DFT results

[hybrid DFT (HSE06)] InP, S–vacancy defect pair (S_P–Va_In), in its lowest form at each charge: E_f(strained) − E_f(unstrained) for q = -2 at EF = E_VBM, hydrostatic ΔV/V0 = -1.5% = -132 meV, E_f(strained) − E_f(unstrained) for q = -2 at EF = E_VBM, hydrostatic ΔV/V0 = +1.5% = 105 meV, change in defect formation energy at -2% biaxial strain in the (001) plane, most favorable orientation, charge state -2, Fermi level at the VBM = -340 meV, change in defect formation energy at +2% biaxial strain in the (001) plane, most favorable orientation, charge state -2, Fermi level at the VBM = -150 meV, ΔE_form (-1% strain, uniaxial stress ∥ [110], q = -2, EF at VBM, most stable orientation) = -149 meV, ΔE_form (+1% strain, uniaxial stress ∥ [110], q = -2, EF at VBM, most stable orientation) = -38 meV
[hybrid DFT (HSE06)] GaN, Sn–Zn defect pair (Sn_Ga–Zn_Ga), in its lowest form at each charge (remark: not checked against measurements): ΔEf (q = 0) at a hydrostatic volume change ΔV/V0 = -1.5% = 151 meV, ΔEf (q = 0) at a hydrostatic volume change ΔV/V0 = +1.5% = -147 meV, strain-induced shift in formation energy under -2% in-plane biaxial strain on (001), charge state q = 0 = 313 meV, strain-induced shift in formation energy under +2% in-plane biaxial strain on (001), charge state q = 0 = -310 meV, change in defect formation energy at -1% strain under uniaxial stress along [100] for charge state 0, most favorable orientation = 52 meV, change in defect formation energy at +1% strain under uniaxial stress along [100] for charge state 0, most favorable orientation = -55 meV
[hybrid DFT (HSE06)] cubic BAs [F-43m, #216], Be–vacancy defect pair (Be_B–Va_B), in its lowest form at each charge (remark: the spin is unsure; not checked against measurements): E_f(strained) − E_f(unstrained) for q = -1 at EF = E_VBM, hydrostatic ΔV/V0 = -1.5% = 23 meV, E_f(strained) − E_f(unstrained) for q = -1 at EF = E_VBM, hydrostatic ΔV/V0 = +1.5% = -34 meV, change in defect formation energy at -2% biaxial strain in the (001) plane, most favorable orientation, charge state -1, Fermi level at the VBM = -492 meV, change in defect formation energy at +2% biaxial strain in the (001) plane, most favorable orientation, charge state -1, Fermi level at the VBM = -481 meV, ΔE_form (-1% strain, uniaxial stress ∥ [110], q = -1, EF at VBM, most stable orientation) = -236 meV, ΔE_form (+1% strain, uniaxial stress ∥ [110], q = -1, EF at VBM, most stable orientation) = -120 meV
[hybrid DFT (HSE06)] ordered Hf0.5Zr0.5O2 [Pc, #7], F–Sc defect pair (F_O–Sc_Hf), an ordered alloy, in its lowest form at each charge (remark: not checked against measurements): ΔEf (q = 0) at a hydrostatic volume change ΔV/V0 = -1.5% = 6 meV, ΔEf (q = 0) at a hydrostatic volume change ΔV/V0 = +1.5% = -10 meV, strain-induced shift in formation energy under -2% in-plane biaxial strain on (001), charge state q = 0 = -32 meV, strain-induced shift in formation energy under +2% in-plane biaxial strain on (001), charge state q = 0 = -2 meV, change in defect formation energy at -1% strain under uniaxial stress along [100], charge state 0 = -4 meV, change in defect formation energy at +1% strain under uniaxial stress along [100], charge state 0 = 1 meV
[hybrid DFT (HSE06)] cuprite Cu2O, Na–Zn defect pair (Na_Cu–Zn_Cu), in its lowest form at each charge (remark: the supercell may bias an open shell's anisotropy; it may have changed its form; not checked against measurements): ΔEf (q = 0) at a hydrostatic volume change ΔV/V0 = -1.5% = 84 meV
[hybrid DFT (HSE06)] GaAs, Cu–Ga defect pair (Cu_Ga–Ga_As), in its lowest form at each charge (remark: the spin is unsure): ΔEf (q = 0) at a hydrostatic volume change ΔV/V0 = -1.5% = 22 meV, ΔEf (q = 0) at a hydrostatic volume change ΔV/V0 = +1.5% = -30 meV, ΔEf at +2% biaxial strain in the (001) plane, lowest-energy defect orientation, q = 0 = -112 meV, change in defect formation energy at -1% strain under uniaxial stress along [110] for charge state 0, most favorable orientation = -51 meV, change in defect formation energy at +1% strain under uniaxial stress along [110] for charge state 0, most favorable orientation = -82 meV
[hybrid DFT (HSE06)] monoclinic HfO2 [P21/c, #14], Sn–Sr defect pair (Sn_Hf–Sr_Hf), in its lowest form at each charge (remark: not checked against measurements): E_f(strained) − E_f(unstrained) for q = -2 at EF = E_VBM, hydrostatic ΔV/V0 = -1.5% = 311 meV, E_f(strained) − E_f(unstrained) for q = -2 at EF = E_VBM, hydrostatic ΔV/V0 = +1.5% = -300 meV, change in defect formation energy at -2% biaxial strain in the (001) plane for charge state -2, with the Fermi level at the VBM = 600 meV, change in defect formation energy at +2% biaxial strain in the (001) plane for charge state -2, with the Fermi level at the VBM = -541 meV, change in defect formation energy at -1% strain under uniaxial stress along [100], charge state -2, Fermi level at the VBM = 166 meV, change in defect formation energy at +1% strain under uniaxial stress along [100], charge state -2, Fermi level at the VBM = -173 meV
[hybrid DFT (HSE06)] rutile SnO2, Nb–vacancy defect pair (Nb_Sn–Va_Sn), in its lowest form at each charge (remark: not checked against measurements): E_f(strained) − E_f(unstrained) for q = -3 at EF = E_VBM, hydrostatic ΔV/V0 = -1.5% = 143 meV, E_f(strained) − E_f(unstrained) for q = -3 at EF = E_VBM, hydrostatic ΔV/V0 = +1.5% = -166 meV, change in defect formation energy at -2% biaxial strain in the (001) plane for charge state -3, with the Fermi level at the VBM = 348 meV, change in defect formation energy at +2% biaxial strain in the (001) plane for charge state -3, with the Fermi level at the VBM = -414 meV, ΔE_form (-1% strain, uniaxial stress ∥ [100], q = -3, EF at VBM, most stable orientation) = 45 meV, ΔE_form (+1% strain, uniaxial stress ∥ [100], q = -3, EF at VBM, most stable orientation) = -36 meV
[hybrid DFT (HSE06)] 4H-SiC [P63mc], Si on C's site next to vanadium (V, which isn't a vacancy) on Si's site, in its lowest form at each charge (remark: not checked against measurements): ΔEf (q = 0) at a hydrostatic volume change ΔV/V0 = -1.5% = 363 meV, ΔEf (q = 0) at a hydrostatic volume change ΔV/V0 = +1.5% = -355 meV, strain-induced shift in formation energy under -2% in-plane biaxial strain on (001), charge state q = 0 = 1125 meV, strain-induced shift in formation energy under +2% in-plane biaxial strain on (001), charge state q = 0 = -1088 meV, change in defect formation energy at -1% strain under uniaxial stress along [100] for charge state 0, most favorable orientation = 214 meV, change in defect formation energy at +1% strain under uniaxial stress along [100] for charge state 0, most favorable orientation = -223 meV
[hybrid DFT (HSE06)] α-Al2O3, Ga–Y defect pair (Ga_Al–Y_Al), in its lowest form at each charge (remark: not checked against measurements): E_f(strained) − E_f(unstrained) for q = -2 at EF = E_VBM, hydrostatic ΔV/V0 = -1.5% = 733 meV, E_f(strained) − E_f(unstrained) for q = -2 at EF = E_VBM, hydrostatic ΔV/V0 = +1.5% = -719 meV, change in defect formation energy at -2% biaxial strain in the (001) plane for charge state -2, with the Fermi level at the VBM = 1594 meV, change in defect formation energy at +2% biaxial strain in the (001) plane for charge state -2, with the Fermi level at the VBM = -2030 meV, ΔE_form (-1% strain, uniaxial stress ∥ [100], q = -2, EF at VBM, most stable orientation) = 275 meV, ΔE_form (+1% strain, uniaxial stress ∥ [100], q = -2, EF at VBM, most stable orientation) = -360 meV
[hybrid DFT (HSE06)] quartz (SiO2) [P3221, #154], Sn–Cu defect pair (Sn_Si–Cu_i), in its lowest form at each charge (remark: not checked against measurements): E_f(strained) − E_f(unstrained) for q = +1 at EF = E_VBM, hydrostatic ΔV/V0 = -1.5% = 72 meV, E_f(strained) − E_f(unstrained) for q = +1 at EF = E_VBM, hydrostatic ΔV/V0 = +1.5% = -62 meV, change in defect formation energy at -2% biaxial strain in the (001) plane for charge state +1, with the Fermi level at the VBM = 214 meV, change in defect formation energy at +2% biaxial strain in the (001) plane for charge state +1, with the Fermi level at the VBM = -164 meV, ΔE_form (-1% strain, uniaxial stress ∥ [100], q = +1, EF at VBM, most stable orientation) = 4 meV, ΔE_form (+1% strain, uniaxial stress ∥ [100], q = +1, EF at VBM, most stable orientation) = -72 meV
[hybrid DFT (HSE06)] rhombohedral LaAlO3, Mg–H defect pair (Mg_Al–H_i), in its lowest form at each charge (remark: rough, as the host's stress is far from linear; not checked against measurements): ΔEf (q = 0) at a hydrostatic volume change ΔV/V0 = -1.5% = 190 meV, ΔEf (q = 0) at a hydrostatic volume change ΔV/V0 = +1.5% = -189 meV, strain-induced shift in formation energy under +2% in-plane biaxial strain on (001), charge state q = 0 = -487 meV, change in defect formation energy at -1% strain under uniaxial stress along [100] for charge state 0, most favorable orientation = 13 meV, change in defect formation energy at +1% strain under uniaxial stress along [100] for charge state 0, most favorable orientation = -64 meV
[hybrid DFT (HSE06)] monoclinic Ga2O3, Li–Zn defect pair (Li_Ga–Zn_Ga), in its lowest form at each charge (remark: the supercell may bias an open shell's anisotropy; not checked against measurements): ΔEf (q = 0) at a hydrostatic volume change ΔV/V0 = -1.5% = 136 meV, ΔEf (q = 0) at a hydrostatic volume change ΔV/V0 = +1.5% = -142 meV, strain-induced shift in formation energy under -2% in-plane biaxial strain on (001), charge state q = 0 = 472 meV, strain-induced shift in formation energy under +2% in-plane biaxial strain on (001), charge state q = 0 = -536 meV, change in defect formation energy at -1% strain under uniaxial stress along [100], charge state 0 = 159 meV, change in defect formation energy at +1% strain under uniaxial stress along [100], charge state 0 = -158 meV
[hybrid DFT (HSE06)] GaSb, vanadium dopant on a Ga site, in its lowest form at each charge (remark: not checked against measurements): E_f(strained) − E_f(unstrained) for q = -1 at EF = E_VBM, hydrostatic ΔV/V0 = -1.5% = 26 meV, E_f(strained) − E_f(unstrained) for q = -1 at EF = E_VBM, hydrostatic ΔV/V0 = +1.5% = -27 meV, change in defect formation energy at -2% biaxial strain in the (001) plane, most favorable orientation, charge state -1, Fermi level at the VBM = -82 meV, change in defect formation energy at +2% biaxial strain in the (001) plane, most favorable orientation, charge state -1, Fermi level at the VBM = -236 meV, ΔE_form (-1% strain, uniaxial stress ∥ [110], q = -1, EF at VBM, most stable orientation) = -67 meV, ΔE_form (+1% strain, uniaxial stress ∥ [110], q = -1, EF at VBM, most stable orientation) = -80 meV
[hybrid DFT (HSE06)] AlN, Ge–Li defect pair (Ge_Al–Li_Al), in its lowest form at each charge (remark: not checked against measurements): E_f(strained) − E_f(unstrained) for q = -1 at EF = E_VBM, hydrostatic ΔV/V0 = -1.5% = 62 meV, E_f(strained) − E_f(unstrained) for q = -1 at EF = E_VBM, hydrostatic ΔV/V0 = +1.5% = -69 meV, change in defect formation energy at -2% biaxial strain in the (001) plane for charge state -1, with the Fermi level at the VBM = 309 meV, change in defect formation energy at +2% biaxial strain in the (001) plane for charge state -1, with the Fermi level at the VBM = -376 meV, ΔE_form (-1% strain, uniaxial stress ∥ [100], q = -1, EF at VBM, most stable orientation) = 62 meV, ΔE_form (+1% strain, uniaxial stress ∥ [100], q = -1, EF at VBM, most stable orientation) = -68 meV
[hybrid DFT (HSE06)] C [Fd-3m, #227], Mg–Sn defect pair (Mg_C–Sn_C), in its lowest form at each charge: E_f(strained) − E_f(unstrained) for q = -1 at EF = E_VBM, hydrostatic ΔV/V0 = -1.5% = 1063 meV, E_f(strained) − E_f(unstrained) for q = -1 at EF = E_VBM, hydrostatic ΔV/V0 = +1.5% = -1041 meV, change in defect formation energy at -2% biaxial strain in the (001) plane, most favorable orientation, charge state -1, Fermi level at the VBM = 2254 meV, change in defect formation energy at +2% biaxial strain in the (001) plane, most favorable orientation, charge state -1, Fermi level at the VBM = -2833 meV, ΔE_form (-1% strain, uniaxial stress ∥ [110], q = -1, EF at VBM, most stable orientation) = 288 meV, ΔE_form (+1% strain, uniaxial stress ∥ [110], q = -1, EF at VBM, most stable orientation) = -1014 meV
[hybrid DFT (HSE06)] HfSiO4 [I41/amd, #141], Y–vacancy defect pair (Y_Hf–Va_O), in its lowest form at each charge (remark: the pair may not be bound; the supercell may bias an open shell's anisotropy; not checked against measurements): E_f(strained) − E_f(unstrained) for q = -2 at EF = E_VBM, hydrostatic ΔV/V0 = -1.5% = 142 meV, E_f(strained) − E_f(unstrained) for q = -2 at EF = E_VBM, hydrostatic ΔV/V0 = +1.5% = -161 meV, change in defect formation energy at -2% biaxial strain in the (001) plane for charge state -2, with the Fermi level at the VBM = 116 meV, change in defect formation energy at +2% biaxial strain in the (001) plane for charge state -2, with the Fermi level at the VBM = -206 meV, ΔE_form (-1% strain, uniaxial stress ∥ [100], q = -2, EF at VBM, most stable orientation) = -10 meV, ΔE_form (+1% strain, uniaxial stress ∥ [100], q = -2, EF at VBM, most stable orientation) = -80 meV
[hybrid DFT (HSE06)] bixbyite In2O3, C–Ti defect pair (C_O–Ti_In), in its lowest form at each charge (remark: not checked against measurements): E_f(strained) − E_f(unstrained) for q = +1 at EF = E_VBM, hydrostatic ΔV/V0 = -1.5% = -48 meV, E_f(strained) − E_f(unstrained) for q = +1 at EF = E_VBM, hydrostatic ΔV/V0 = +1.5% = 42 meV, change in defect formation energy at -2% biaxial strain in the (001) plane, most favorable orientation, charge state +1, Fermi level at the VBM = -176 meV, change in defect formation energy at +2% biaxial strain in the (001) plane, most favorable orientation, charge state +1, Fermi level at the VBM = -24 meV, ΔE_form (-1% strain, uniaxial stress ∥ [110], q = +1, EF at VBM, most stable orientation) = -57 meV, ΔE_form (+1% strain, uniaxial stress ∥ [110], q = +1, EF at VBM, most stable orientation) = -25 meV
[hybrid DFT (HSE06)] β-Si3N4 [P63/m], C on N's site next to Mg on Si's site, in its lowest form at each charge (remark: the supercell may bias an open shell's anisotropy; not checked against measurements): ΔEf (q = 0) at a hydrostatic volume change ΔV/V0 = -1.5% = 222 meV, ΔEf (q = 0) at a hydrostatic volume change ΔV/V0 = +1.5% = -232 meV, strain-induced shift in formation energy under -2% in-plane biaxial strain on (001), charge state q = 0 = 642 meV, strain-induced shift in formation energy under +2% in-plane biaxial strain on (001), charge state q = 0 = -813 meV, change in defect formation energy at -1% strain under uniaxial stress along [100] for charge state 0, most favorable orientation = 30 meV, change in defect formation energy at +1% strain under uniaxial stress along [100] for charge state 0, most favorable orientation = -159 meV
[hybrid DFT (HSE06)] baddeleyite (ZrO2), Ge–Ge defect pair (Ge_Zr–Ge_Zr), in its lowest form at each charge (remark: not checked against measurements): ΔEf (q = 0) at a hydrostatic volume change ΔV/V0 = -1.5% = -97 meV, ΔEf (q = 0) at a hydrostatic volume change ΔV/V0 = +1.5% = 92 meV, strain-induced shift in formation energy under -2% in-plane biaxial strain on (001), charge state q = 0 = -780 meV, strain-induced shift in formation energy under +2% in-plane biaxial strain on (001), charge state q = 0 = 463 meV, change in defect formation energy at -1% strain under uniaxial stress along [100], charge state 0 = -61 meV, change in defect formation energy at +1% strain under uniaxial stress along [100], charge state 0 = 65 meV
[hybrid DFT (HSE06)] MgO, Ni dopant on a Mg site (Ni_Mg), in its lowest form at each charge (remark: the supercell may bias an open shell's anisotropy; not checked against measurements): E_f(strained) − E_f(unstrained) for q = -1 at EF = E_VBM, hydrostatic ΔV/V0 = -1.5% = 65 meV, E_f(strained) − E_f(unstrained) for q = -1 at EF = E_VBM, hydrostatic ΔV/V0 = +1.5% = -64 meV, change in defect formation energy at -2% biaxial strain in the (001) plane, most favorable orientation, charge state -1, Fermi level at the VBM = -84 meV, change in defect formation energy at +2% biaxial strain in the (001) plane, most favorable orientation, charge state -1, Fermi level at the VBM = -239 meV, ΔE_form (-1% strain, uniaxial stress ∥ [110], q = -1, EF at VBM, most stable orientation) = -38 meV, ΔE_form (+1% strain, uniaxial stress ∥ [110], q = -1, EF at VBM, most stable orientation) = -97 meV
[hybrid DFT (HSE06)] CdTe, Na–H defect pair (Na_Cd–H_i), in its lowest form at each charge (remark: not checked against measurements): ΔEf (q = 0) at a hydrostatic volume change ΔV/V0 = -1.5% = 35 meV, ΔEf (q = 0) at a hydrostatic volume change ΔV/V0 = +1.5% = -52 meV, ΔEf at -2% biaxial strain in the (001) plane, lowest-energy defect orientation, q = 0 = 22 meV, ΔEf at +2% biaxial strain in the (001) plane, lowest-energy defect orientation, q = 0 = -61 meV, change in defect formation energy at -1% strain under uniaxial stress along [110] for charge state 0, most favorable orientation = -5 meV, change in defect formation energy at +1% strain under uniaxial stress along [110] for charge state 0, most favorable orientation = -25 meV
[hybrid DFT (HSE06)] bixbyite Sc2O3, Mg–vacancy defect pair (Mg_Sc–Va_O), in its lowest form at each charge (remark: not checked against measurements): E_f(strained) − E_f(unstrained) for q = -1 at EF = E_VBM, hydrostatic ΔV/V0 = -1.5% = -15 meV, E_f(strained) − E_f(unstrained) for q = -1 at EF = E_VBM, hydrostatic ΔV/V0 = +1.5% = 4 meV, change in defect formation energy at -2% biaxial strain in the (001) plane, most favorable orientation, charge state -1, Fermi level at the VBM = -137 meV, change in defect formation energy at +2% biaxial strain in the (001) plane, most favorable orientation, charge state -1, Fermi level at the VBM = -120 meV, ΔE_form (-1% strain, uniaxial stress ∥ [110], q = -1, EF at VBM, most stable orientation) = -30 meV, ΔE_form (+1% strain, uniaxial stress ∥ [110], q = -1, EF at VBM, most stable orientation) = -26 meV
[hybrid DFT (HSE06)] ZnO, S–vacancy defect pair (S_O–Va_Zn), in its lowest form at each charge (remark: not checked against measurements): ΔEf (q = 0) at a hydrostatic volume change ΔV/V0 = -1.5% = 55 meV, ΔEf (q = 0) at a hydrostatic volume change ΔV/V0 = +1.5% = -75 meV, strain-induced shift in formation energy under -2% in-plane biaxial strain on (001), charge state q = 0 = 123 meV, strain-induced shift in formation energy under +2% in-plane biaxial strain on (001), charge state q = 0 = -202 meV, change in defect formation energy at -1% strain under uniaxial stress along [100] for charge state 0, most favorable orientation = 13 meV, change in defect formation energy at +1% strain under uniaxial stress along [100] for charge state 0, most favorable orientation = -42 meV